Measurements on Sn (Fd-3m) find a band gap of 0.0 eV (α (gray tin), zero-gap). DFT-PBEsol gives α-Sn (Fd-3m) a calculated VBM–CBM gap of 0.00 eV.
vdW-DF3-opt2 gives Au$_{8}$Al (C2/m, #12) a calculated VBM–CBM gap of 0.00 eV.
DFT-HSE06 gives the (010) CdZnO$_{2}$ surface (Pna2$_{1}$, #33) (film thickness 6.9 Å) a calculated VBM–CBM gap of 2.28 eV.
DFT-HSE06 gives the (111) YbIn$_{3}$ surface (Pm-3m, #221) (film thickness 7.9 Å) a calculated VBM–CBM gap of 0.00 eV.
HSEsol gives the (010) GdRu$_{2}$B$_{2}$ surface (Fddd, #70) (film thickness 8.9 Å) a calculated VBM–CBM gap of 0.00 eV.
AM05 gives V$_{4}$N$_{5}$ (I4/m, #87) a calculated VBM–CBM gap of 0.00 eV.
DFT-PBEsol gives U$_{3}$Pd$_{2}$PtIn$_{3}$ (P-6, #174) a calculated VBM–CBM gap of 0.00 eV.
DFT (LDA) predicts that CsCuO (I4/mmm, #139) has a calculated VBM–CBM gap of 1.13 eV.
r2SCAN+SOC predicts that WMo$_{4}$Si$_{3}$ (I4/mcm, #140) has a calculated VBM–CBM gap of 0.00 eV.
HSEsol gives BaMg$_{2}$Si$_{2}$ (I4/mmm, #139) a calculated VBM–CBM gap of 0.00 eV.
DFT-PBEsol predicts that the (100) Ba$_{2}$TaAs$_{3}$ surface (Cmcm, #63) (film thickness 12.8 Å) has a calculated VBM–CBM gap of 0.00 eV.
DFT-HSE06 predicts that ZrNbAlC (P-3m1, #164) has a calculated VBM–CBM gap of 0.00 eV.
DFT-HSE06 gives the (001) SrPtH$_{4}$ surface (Immm, #71) (film thickness 7.0 Å) a calculated VBM–CBM gap of 3.06 eV.
BEEF-vdW predicts that Nb$_{12}$Ga$_{6}$B$_{5}$C (P-31m, #162) has a calculated VBM–CBM gap of 0.00 eV.
DFT-HSE06 gives a thin (001)-oriented layer of Ni$_{5}$GeAs$_{2}$ (thickness ≈ 11 Å, indices referred to the ordered cell, P substituted for the outermost As) a calculated VBM–CBM gap of 0.00 eV.
DFT-HSE06 predicts that In$_{12}$SeS$_{3}$ (R-3m, #166) has a calculated VBM–CBM gap of 0.00 eV.